Calculated properties

| compound | system | functional | remark | result |
|---|---|---|---|---|
| β-ZrF<sub>4</sub>(100) plus one ZrF<sub>4</sub> formula unit | reaction Zr* + 4 F* + 4 CH3OH(g) → Zr(OCH3)4(g) + 4 HF(g) at the added Zr atom (originally bonded to 6 F), A = 1.54 nm² per surface cell | r2SCAN+rVV10 | this method missed its lab check on which materials etch | overall energy of reaction per atom etched 3.97 eV |
| HI on rhodium(111) with a Me-amd precoverage of 2.5 per nm² | 1.57 nm² cell, Me-amd: N,N'-dimethylacetamidinate | rev-vdW-DF2 | - | shortest adsorbate-to-substrate I–Rh bond distance 2.69 Å; d_I–H of the adsorbed species 1.75 Å |
| hydroxylated α-Al<sub>2</sub>O<sub>3</sub> (0001) facet with bridge-bonded OH at a surface concentration of 15.3/nm² | surface O atom (bonded to H and 2 Al, and to Cr of the adsorbate; donating 2 H bonds to O; 0.2 Å above the adsorbate-free surface's top heavy atom) beside the adsorbed product of the step Cr(CO)6 → Cr(CO)5* + CO, coverage = 0.73/nm2 | r2SCAN ΔSCF on r2SCAN+rVV10 geometries | its lab check passed, but had no case like this; the product may have lower forms | BE(O 1s) relative to E<sub>vac</sub> of the surface prior to adsorption (single-line experimental calibration) 535.77 eV; ΔBE(O 1s) vs. the substrate peak 1.53 eV; O 1s initial-state shift vs. the substrate line 1.33 eV; screening component of the substrate-referenced oxygen 1s binding-energy shift 0.20 eV |
| adsorbed SiBr<sub>2</sub>CH<sub>3</sub> on ZrSi<sub>2</sub>(021) (axes c < a < b) with Si termination | - | rev-vdW-DF2 | this method missed its lab check | formation energy relative to CH<sub>4</sub>(g), SiH<sub>4</sub>(g), HBr(g) and H<sub>2</sub>(g) -2.68 eV |